DFT results

aqueous conversion of [Co(SO4)2(H2O)4]⁻ (octahedral, singlet, ligand bound by 2 sulfuryl O) to [Co(SO4)2(H2O)4]⁻ (octahedral, quintet, ligand bound by 2 sulfuryl O), ligand, in any protonation state: sulfate / LC-ωPBE-D3(BJ)/SMD//B3LYP-D4 with no outer waters (remark: not checked against measurements) / standard Gibbs energy change at 25 °C 38.6 kJ/mol
surface-bound F atom on Al-terminated Ni$_{2}$Al$_{3}$(10$\bar{1}$1) / rev-vdW-DF2 (remark: this method missed its lab check) / adsorption energy (negative if bound) -6.00 eV / formation energy (against HF(g) and H2(g)) -2.10 eV
(101)-oriented α-cristobalite SiO$_{2}$ with surface concentrations of 2.4 × 10¹⁴ OSi(CH3)3/cm² and 2.4 × 10¹⁴ OH/cm², C atom (in a molecule with no bond to the surface; bonded to 3 H and C; C-C 1.53 Å) of intact adsorbed 2,2,6,6-tetramethyl-3,5-heptanedione (enol), coverage 0.61 per nm² / r2SCAN+rVV10 (remark: one of several forms of this termination) / bond length C-H 1.09 Å / height above the adsorbate-free surface's top heavy atom -0.9 Å
Al(CH3CH(CH2)CH3)(dmap) adsorbed on Al/Cu-terminated η2-CuAl(001) (axes b < c < a), dmap: 1-dimethylamino-2-propoxide / r2SCAN+rVV10//rev-vdW-DF2 (remark: the same calculation in rev-vdW-DF2 missed its lab check) / formation energy (against Al(s), CH4(g), H2O(g), NH3(g) and H2(g)) 4.53 eV
amorphous In-Zn oxide (In:Zn = 2:1), O atom (bonded to 3 In; 2.44 Å from the defect) at an O vacancy holding one H (charge -1; as H on metal; the missing O was bonded to 2 In and 2 Zn; nearest metals Zn at 1.8 Å, In at 1.8 Å, Zn at 2.3 Å, In at 2.3 Å and Zn at 3.3 Å) / r²SCAN (remark: not checked against measurements; a learned potential made the glass; the structure isn't a minimum in HSE06; it may ionize in a larger cell; metals trap two of the electrons, and in HSE06 such forms are almost never as stable as charge +1; without the cell's charged background, about 0.2 eV higher per unit of positive charge; with the core hole its sign may differ) / initial-state O 1s binding-energy shift (relative to its element's mean in the defect-free film) -0.17 eV / initial-state O 1s binding-energy shift (relative to the same atom without the defect) -0.07 eV
product complex of the gas-phase reaction Si(CH3)2(N(CH3)2)2 + Si(OH)3(Si(OH)3) → Si(CH3)2(N(CH3)2)(Si(OH)3) + Si(OH)3(N(CH3)2), singlet; second reactant: a molecular model of an oxygen vacancy, which is an Si-Si bond; surface modeled: silica / r2SCAN-D4//ωB97X-D3(BJ) (remark: not checked against measurements) / enthalpy at 298 K relative to the separated reactants -95.5 kJ/mol
GaN(0001) with θ(Cl) = 3/4 ML, 1 ML being one per top Ga, one impact of a neutral 35 eV Ar atom, incident along the normal, on a line that passes 1.42 Å from Cl 1.8 Å above the top and 0.16 Å from Ga 0.1 Å below the top, slab at 0 K / PBEsol on r2SCAN geometries (remark: not checked against measurements; one trajectory, not a mean) / lasting energy change (of the relaxed slab and whatever left it, at rest, over the untouched slab and the free projectile) 3.65 eV
excess Ge atom in non-crystalline Zr$_{2}$Al$_{2}$O$_{7}$, charge +2, Fermi level at mid-gap, mean over cells' lowest sites / PBEsol on r2SCAN geometries (remark: not checked against measurements; a learned potential made the glass) / solution energy (against bulk Ge) 0.74 eV / solution energy (against a free Ge atom) -3.41 eV
a Ge dangling bond (backed by three Ge) near the interface of SiO2 on Ge(001), 1.0 Å into the Ge from interface 2 / HSE06 (remark: one site in one model; this method missed its lab check) / isotropic Ge-73 hyperfine coupling of the atom with the most spin (charge state 0) -195.8 MHz
Ru/o-ZrO$_{2}$/Ru stack in short circuit ((111)-oriented Pca2_1 film, (0001)-oriented metal), 6 cation planes thick, hcp Ru strained to fit the film, abrupt single-domain model, polarization counted from cubic fluorite, with 1 O removed for each outermost cation at its top interface / TASK on r2SCAN+rVV10 geometries (remark: not checked against measurements; such voltages were far off in lab checks, mostly with the wrong sign) / built-in voltage (top electron barrier minus bottom, at zero displacement field) -0.44 V
the reaction Zr(CH3O)(MeCp)2(CH3)* → Zr(cyclo[C(CH2)CHCHCHCH])(CH3O)(MeCp)(CH3)* + H* on Si-terminated ZrSi2(021) (axes c < a < b) / harmonic transition-state theory on r2SCAN+rVV10//rev-vdW-DF2 (remark: the same calculation in rev-vdW-DF2 missed its lab check on barriers) / log10 of the forward rate constant in s⁻¹ (200 °C) -1.5 / log10 of the forward rate constant in s⁻¹ (300 °C) 0.9 / log10 of the forward rate constant in s⁻¹ (400 °C) 2.7 / log10 of the backward rate constant in s⁻¹ (300 °C, per site at unit coverages) -0.7 / log10 of the reaction probability per collision from the gas (300 °C) -4.9
rupture of the silicon–carbon bond of the low-k organosilicate model compound SiF$_{3}$-CH$_{3}$ by the F⁻ anion in an aqueous medium, 6 further explicit waters, etchant at 1 mol/L, associative path / B3LYP-D4/C-PCM (remark: this method missed its lab check) / Gibbs energy rise at 25 °C (between the two points that set ωB97M-V's barrier) 139.3 kJ/mol
Ru1 Ti1 (Pm$\bar{3}$m, No. 221), solute Ca atoms, rich limits set by the pure elements or spontaneous vacancies, ignoring other compounds / PBEsol on r2SCAN geometries (remark: the same calculation in r2SCAN missed its lab check; may not be converged with the cell's size; this route is in doubt) / equilibrium activation energy of diffusion by Ru vacancies, from its most stable site (Ru-rich) 9.77 eV / equilibrium activation energy of diffusion by Ti vacancies, from its most stable site (Ru-rich) 4.86 eV / equilibrium activation energy of diffusion by Ru vacancies, from its most stable site (Ti-rich) 5.24 eV / equilibrium activation energy of diffusion by Ti vacancies, from its most stable site (Ti-rich) 6.37 eV
amorphous phase of In-Ga-Zn-O with 5:1:6 cation stoichiometry, In atom (bonded to 5 O; to 6 O without the defect; 2.58 Å from the defect) at an O vacancy (charge +2; the missing O was bonded to 2 In and 2 Zn; nearest metals Zn at 2.1 Å, In at 2.2 Å, In at 2.6 Å, Zn at 2.8 Å and Zn at 3.1 Å) / HSE06 on r2SCAN geometries (remark: such values missed their lab check, which had only other elements; a learned potential made the glass) / quadrupole coupling C_Q of ¹¹⁵In 246 MHz
the transition state for diffusion of F into the Pd(111) surface, the most weakly bound atom of an adsorbed layer of 10.1 F atoms/nm² (6 per cell), with the others left on the surface, between its most stable site on the surface and that up to 2.15 Å deep / rev-vdW-DF2 (remark: the saddle leads to a state with a displaced host atom) / height of F above the clean surface's top atoms -0.48 Å / distance from F to the nearest Pd 2.17 Å / distance from F to the nearest F 2.50 Å / distance from F to the nearest other F of the layer 2.50 Å / Bader charge of F -0.63 e
two-HF pathway for Ta–O cleavage in the TaO(OH)$_{2}$-OTaO(OH)$_{2}$ model of Ta$_{2}$O$_{5}$ in aqueous solution, 3 further explicit waters, etchant at 1 mol/L, its parts already together, a path on which the metal first binds the new group / r2SCAN-D4/SMD//B3LYP-D4 (remark: this method missed its lab check; no saddle was found, so a constrained structure stands in for it; includes the metal's uptake of water; the metal may hold too few waters; forms with a further bridge, which can be much lower, were left out) / Gibbs energy of the fourth transition state relative to the separated reactants (Ta-O breaks, 25 °C) -100.6 kJ/mol
8-formula-unit CaTiO$_{3}$ perovskite supercell with 1 Na substituted for Ca and 1 Nb for Ti, one quasi-random cell, stress-free, space group P1 / PBEsol (remark: not checked against measurements) / lowest zone-center optical phonon (40-atom cell, no LO-TO splitting) 59 cm-1 / highest zone-center optical phonon (40-atom cell, no LO-TO splitting) 826 cm-1
C1 Hf1 (Fm$\bar{3}$m, No. 225), substitutional Co on the Hf site, rich limits set by the pure elements or spontaneous vacancies, ignoring other compounds / optB86b-vdW on r2SCAN geometries (remark: not checked against measurements) / solution energy (Hf-rich, Co from bulk Co) 4.78 eV / solution energy (C-rich, Co from bulk Co) 3.36 eV
Ta at the coincidence interface of Cu(111) with Ti(0001), one solute atom per 0.66 nm², matched at 4:3 surface cells, rotated by 30°, Ti strained by -0.6% and -0.6% / RPBE (remark: not checked against measurements; an idealized interface, with no sites tried inside the Ti) / segregation energy from a substitutional site in bulk Cu (negative if bound) (most stable site) -0.38 eV
HfO2 (Pca21), Y on Hf's site next to a vacancy of O, charge +2, spin 1/2, on the O site with 3 Hf at a mean 2.10 Å, about C1 symmetry, nucleus: O with 3 Hf at 2.03 to 2.18 Å, 4.95 Å from the atom with the most spin / r2SCAN on HSE06 geometries (remark: the electron may be partly the host's own; in a test radical the isotropic part was over 25% off the all-electron value) / isotropic ¹⁷O hyperfine coupling a -5.39 MHz / axial ¹⁷O hyperfine coupling b (A∥ = a + 2b) -5.28 MHz
N on O's site with added F near the interface of amorphous Al2O3 on amorphous InGaZnO4, 0.2 Å into the amorphous InGaZnO4 from interface 1 / r²SCAN (remark: one site in one model; its depth differs with its charge; not checked against measurements) / binding energy (positive if bound) relative to interstitial F 6.3 Å into the amorphous InGaZnO4 (Fermi level at the CBM of amorphous InGaZnO4) 0.43 eV
Zn solute atom at the Σ3 (112) symmetric tilt grain boundary about [1$\bar{1}$0] in fcc Ir, substituting for Ir 0.5 Å from the boundary plane, one solute atom per 0.72 nm² / r²SCAN (remark: this method missed its lab check) / segregation energy from a substitutional site in bulk Ir (negative if bound) -0.10 eV
wurtzite AlN, Ca–Be defect pair (Ca$_{\mathrm{Al}}$–Be$_{\mathrm{Al}}$), charge -1, spin 1/2, about C1 symmetry, nucleus: Ca with 5 N at 2.18 to 2.92 Å, part of the defect, 2.21 Å from the atom with the most spin / PBEsol on HSE06 geometries / quadrupole coupling eQVzz/h of ⁴³Ca -2.16 MHz / net spin on the atom (in its Voronoi cell) 0.050 electrons
uncovered (111) face of copper, C atom (bonded to 3 H and O; one of 4 alike) of intact adsorbed Ti(OMe)4, coverage 1.14 per nm² / r2SCAN ΔSCF on r2SCAN+rVV10 geometries (remark: not checked against measurements) / initial-state part of the C 1s shift (relative to C bonded to 3 H and O in gaseous Ti(OMe)4, after adding the adsorbate-free surface's work function) 1.34 eV
amorphous gallium-zinc oxide (1:1 Ga:Zn), O atom (neighbours Ga at 1.85 Å (which has 4 O), Zn at 1.92 Å (4 O), Zn at 2.02 Å (4 O)), defect-free, quenched sample 5, 1 eV broadening, energy scale calibrated to ZnO's measured peak / r2SCAN with half a core hole (remark: not checked against measurements; a learned potential made the glass) / peak cross-section of the O K-edge absorption (1st of 3 peaks) 0.78 Mb / peak cross-section of the O K-edge absorption (2nd of 3 peaks) 1.41 Mb / peak cross-section of the O K-edge absorption (3rd of 3 peaks) 0.45 Mb
Al7 B1 N8 (Cm, No. 8), substitutional Si on the N site, an ordered alloy, on the 2a site with 1 B + 3 Al neighbours at a mean 1.83 Å / HSE06 (remark: not checked against measurements) / emission width at 300 K (hole capture at charge -1) 0.59 eV
diffusion of the interstitial N along the (103)[010] symmetric tilt grain boundary in C11b WSi2 / RPBE (remark: not checked against measurements) / migration barrier (along [010]) 0.78 eV / migration barrier (along [-301]) 1.89 eV / migration barrier in the easiest direction minus the bulk's -0.03 eV / migration barrier in the easiest direction minus the bulk's, plus the segregation energy -1.32 eV
Si DB with Si_2O backbonding near the HfSiO$_{4}$/Si(001) interface, 0.6 Å into the Si from interface 2, the lower (001) face of Si against HfSiO4, total charge 0, reaction: Si• + HCl → Si-Cl + H / RPBE (remark: one path at one site in one model; the released atom ends up bonded, not free; an end point may not be fully relaxed; the path dips below its end; not checked against measurements) / energy of the final state relative to the neutral dangling bond alone and HCl in the gas 1.17 eV
cubic GaAs, vacancy–Te defect pair (V$_{\mathrm{Ga}}$–Te$_{\mathrm{As}}$), net spin 2 μB at charge 0 and 1 μB at charge -1 / r²SCAN (remark: depends on the cell's size) / mass-weighted displacement ΔQ between the charge states (0/-1) 2.13 amu^½ Å / largest displacement of an atom between the charge states (0/-1) 0.09 Å
amorphous indium-zinc oxide (1:2 In:Zn), O atom (neighbours Zn at 1.93 Å (which has 4 O), Zn at 1.94 Å (4 O), Zn at 2.01 Å (5 O), Zn at 2.46 Å (4 O)), defect-free, quenched sample 7, rearranged to a lower form, 1 eV broadening, energy scale calibrated to ZnO's measured peak / r2SCAN with half a core hole (remark: not checked against measurements; a learned potential made the glass) / peak cross-section of the O K-edge absorption (1st of 3 peaks) 1.03 Mb / peak cross-section of the O K-edge absorption (2nd of 3 peaks) 0.97 Mb / peak cross-section of the O K-edge absorption (3rd of 3 peaks) 0.66 Mb
fourth transition state in the aqueous cleavage of the Ge-O bond of Ge(OH)3-OSiH3 (a cluster model of SiGe's oxide) by water, 2 further explicit waters, in pure water, associative path; at this point: Ge-O breaks / B3LYP-D4/C-PCM / Ge-O distance (bond to the leaving group) 2.453 Å / magnitude of the imaginary frequency 63 cm-1
polar Pca2_1 Hf$_{0.5}$Zr$_{0.5}$O$_{2}$(001) slab between two RuAl(110) electrodes held at the same potential, 8 cation planes thick, ordered alloy, CsCl-type RuAl strained to fit the film, abrupt single-domain model, polarization counted from cubic fluorite, with 1/2 O added and 1/2 H added for each outermost cation at its top interface, polarized away from the top interface / RPBE on r2SCAN+rVV10 geometries (remark: not checked against measurements) / shift of the top interface's electron barrier from the stoichiometric interface's -0.01 eV